DFT results

clean silicon (100) surface with p(2×2) dimer buckling, band of the antisymmetric C-H stretch of CH2 bonded to C and N (the lower in wavenumber of 2 such; one mode per cell) at the reacting site after the step Hf(NEtMe)4 → Hf(NEtMe)3* + NEtMe*, 1.2 nm² surface cell by r²SCAN+rVV10 (remark: the product may have lower forms) => harmonic frequency 2950 cm^-1, Morse estimate of the anharmonic vibrational wave number 2816 cm^-1, harmonic wavenumber after deuteration (H → D) 2188 cm^-1